r2SCAN+rVV10 predicts that GaF3 (01-12)/HfO2 (001) [Pbca], fit 2 has a work per unit area to separate the interface into two free surfaces of 1.87 J/m², a shortest nearest-neighbor distance across the interface of 1.90 angstrom and an interface dipole (ID) of 1.64 eV. r2SCAN+rVV10 predicts that InGaAs2 (001) [zincblende (100)]/SnO (001) has a work per unit area to separate the interface into two free surfaces of 0.235 J/m², a shortest nearest-neighbor distance across the interface of 2.95 angstrom and an interface dipole (ID) of 0.664 eV. r2SCAN+rVV10 gives RbTbS2 (10-14)/SrO (100) a work per unit area to separate the interface into two free surfaces of 0.567 J/m², a shortest nearest-neighbor distance across the interface of 2.23 angstrom and an interface dipole (ID) of 1.36 eV. r2SCAN+rVV10 predicts that LaRh (010)/c-BN (110), fit 2 (remark: this method failed a lab check: work of separation) has a work per unit area to separate the interface into two free surfaces of 0.965 J/m². r2SCAN+rVV10 gives Fm-3m Cu(100) on Pmmn CuTe(001), fit 2 a work per unit area to separate the interface into two free surfaces of 1.12 J/m², a shortest nearest-neighbor distance across the interface of 2.66 angstrom and a work function of Cu minus that of CuTe of -0.0316 eV. r2SCAN+rVV10 gives Cu3Sn (100)/VRh3 (111) a work per unit area to separate the interface into two free surfaces of 3.83 J/m², a shortest nearest-neighbor distance across the interface of 2.63 angstrom and a work function of Cu3Sn minus that of VRh3 of -0.438 eV. r2SCAN+rVV10 predicts that Ag (110)/Ca2V2O7 (001) (remark: this method failed a lab check: work of separation) has a work per unit area to separate the interface into two free surfaces of 0.666 J/m². r2SCAN+rVV10 gives Ba2SnO4 (001)/Pb2ZrTiO6 (110) [perovskite (100)] a work per unit area to separate the interface into two free surfaces of 2.69 J/m², a shortest nearest-neighbor distance across the interface of 1.97 angstrom and an interface dipole (ID) of -1.95 eV. r2SCAN+rVV10 gives BaNiO3 (11-20)/NaMgAs (001) a work per unit area to separate the interface into two free surfaces of 0.843 J/m², a shortest nearest-neighbor distance across the interface of 2.29 angstrom and an interface dipole (ID) of 1.33 eV. r2SCAN+rVV10 gives ScSe (100)/Pd7Se2 (001) a work per unit area to separate the interface into two free surfaces of 2.31 J/m², a shortest nearest-neighbor distance across the interface of 2.46 angstrom and a work function of ScSe minus that of Pd7Se2 of -1.95 eV. r2SCAN+rVV10 gives tetragonal ZrO2 (100)/rhombohedral Ga2O3 (01-12), fit 3 a work per unit area to separate the interface into two free surfaces of 2.00 J/m², a shortest nearest-neighbor distance across the interface of 1.88 angstrom and an interface dipole (ID) of -1.05 eV. r2SCAN+rVV10 predicts that Fd-3m PrPt2(111) on Fm-3m Au(111), fit 2 has a work per unit area to separate the interface into two free surfaces of 2.86 J/m², a shortest nearest-neighbor distance across the interface of 2.70 angstrom and a work function of PrPt2 minus that of Au of -1.09 eV.